Computed values

GeSiC (P3m1), at 12 GPa | GFN1-xTB (tight binding) | softest optical mode frequency at q = 0 (negative if unstable) -52.69 cm⁻¹